DFT results

## clean Mo(110) surface, surface Mo atom (bonded to 10 Mo, and to O and C of the adsorbate; level with the adsorbate-free surface's top heavy atom; one of 3 alike) beside intact adsorbed tricarbonyl(2,3-dimethylbutadiene)ruthenium, coverage 0.89 per nm²
r2SCAN ΔSCF on r2SCAN+rVV10 geometries results
remark: its lab check passed, but had no case like this; at best metastable, as a reacted form is lower
Mo 3d5/2 core-electron binding energy (CEBE) from E_F on a scale anchored to one measured line: 227.85 eV
Mo 3d5/2 chemical shift referenced to the substrate's own Mo 3d5/2 line: -0.04 eV
Mo 3d5/2 initial-state shift vs. the substrate line: 0.05 eV
screening component of the substrate-referenced molybdenum 3d5/2 binding-energy shift: -0.09 eV